Crystal & Case & Theory & Remark & Result \\
\hline
C interstitial near the polar-face interfaces of SiO$_{2}$ on 4H-SiC, model 3 & 0.6 Å into the amorphous SiO2 from interface 2, the C face, (000-1), of 4H-SiC against SiO2, bonded to 1 C + 1 O at charge +2, bonded to 1 C + 1 H + 2 Si at charge -2 & DFT-HSE06 & one site in one model & net magnetic moment (spin only) in charge state +2 0.00 μB; minimum bond length at the C atom (C–O bond), charge state +2 1.145 angstrom; net atomic charge on the C atom from IAO population analysis, charge state +2 0.53 e \\
near-interface N_O plus F in an a-HfO$_{2}$/a-In$_{2}$O$_{3}$ stack & depth in a-In$_{2}$O$_{3}$ = 5.5 Å, relative to interface 1 & DFT-HSE06 & one site in one model & net magnetic moment (spin only) in charge state +4 0.00 μB \\